Simulation summary

r²SCAN+U predicts that BiCrSbO6 [P42nm] has an elastic constant (C11) of 228 GPa, an elastic constant (C12) of 156 GPa, an elastic constant (C13) of 131 GPa, an elastic constant (C33) of 389 GPa, an elastic constant (C44) of 80.4 GPa and an elastic constant (C66) of 174 GPa.
r²SCAN predicts that Hf3NbIn2 [Cmmm] has an elastic constant (C44) of 75.7 GPa, an elastic constant (C55) of 94.2 GPa and an elastic constant (C66) of 32.1 GPa.